## InSe3 in P1
HISS results
calculated smallest valence-to-conduction band gap at the same k-point: 2.011 eV

## FrLi2AgS2 in #12
r²SCAN results
harmonic average of the effective mass of holes over crystal directions: 1.814 mₑ
median optical transition energy: 5.892 eV

## Hf2AlSi2 in #71, (100) face, film thickness 3.8 Å
r²SCAN results
remark: doubtful: the cells may differ in a second way, such as a distortion that only some of them made, so their differences needn't come from the stated change
mean density of states in a window of roughly ±0.2 eV centred on EF: 0.658 states/eV per atom

## Hf2Zr2VN5 in #166, S atom occupying a N lattice site (S_N) (next to 3 Hf and 3 Zr), 1/20 substitution
r²SCAN results
mean density of states in a window of roughly ±0.4 eV centred on EF: 0.370 states/eV per atom
spin polarisation of the electronic states near the Fermi level: 27.27 %

## ZrNbCGe in #164, (11-20) face, film thickness 6.5 Å
HSE06 results
remark: doubtful: it includes the strain energy of another functional's geometry
surface energy: 2.3 J/m^2

## SrPbTeO6 in #149, neutral Te self-interstitial (Te_i), 27-atom simulation cell
HSE06 results
calculated maximum bandgap in the neighbourhood of the Fermi energy: 2.524 eV
calculated energy of the lowest unoccupied state relative to the highest occupied state: 2.524 eV

## GdAgSi in #189
GGA-PBEsol results
lattice parameter a: 6.986 Å
c: 4.187 Å

## paramelaconite (Cu4O3), Br atom occupying an O lattice site (Br_O) (site 1 of 2), 1/12 substitution
r²SCAN results
substitution energy E_sub: 2.8 eV

## FeRhCo2 in #119, (100) face, film thickness 5.4 Å
r²SCAN results
mean density of states in a window of roughly ±0.2 eV centred on EF: 0.694 states/eV per atom
spin polarisation of the electronic states near the Fermi level: -58.00 %
highest spin moment of any atom: 3.313 μB

## ordered Mg0.5Zn1.5GaPN4 in #1
GGA-PBEsol results
calculated E_gap: 2.3 eV

## ordered ZnTe0.375Se0.625 in #8
r2SCAN+D3(BJ) results
calculated E_gap: 1.5 eV

## ordered Cd0.8Zn0.2Se0.2Te0.8 in #8, neutral Te vacancy defect (Vac_Te) (site 4 of 4), 30-atom cell, chemical potentials of the pure elements
HSE06 results
remark: doubtful: it includes the strain energy of another functional's geometry
E_f: 2.6 eV